ωB97M-V/SMD//B3LYP-D4 gives the second intermediate in the aqueous cleavage of the Mo-O bond of MoO2(OH)-OMoO2OH (a cluster model of MoO3) by HF2⁻ (4 further explicit waters, etchant at 1 mol/L, a path on which the metal first binds the new group; at this point: with the bond whole and a new group other than water on the metal) a Mo-O Wiberg bond order (bond to the leaving group) of 0.66, an intrinsic atomic orbital charge on the central Mo of 1.95 e and an intrinsic atomic orbital charge on the leaving O of -0.81 e.